Computed values

mBEEF gives Hf<sub>2</sub>Cr<sub>3</sub>Pt (R-3m) a ΔE<sub>f</sub> of -0.2 eV per atom.
LDA gives Br<sub>3</sub>F (Cmc2<sub>1</sub>) (pressurized to 2 GPa) a volume of 22 A^3/atom.
PET-OMAD-S (machine-learned potential) predicts that HfNbZnIn (P4mm) has an isotropic shear modulus μ (Hill approximation) of 50.14 GPa, a Young's modulus (Voigt–Reuss–Hill average) of 132.3 GPa, an elastic stiffness constant C<sub>11</sub> of 189.5 GPa, an elastic stiffness constant C<sub>12</sub> of 74.07 GPa, an elastic stiffness constant C<sub>13</sub> of 100.7 GPa and an elastic stiffness constant C<sub>33</sub> of 167.9 GPa.
GGA-PBEsol gives CsKLi2ZrSe4 (P2) a volume of 30 A^3/atom.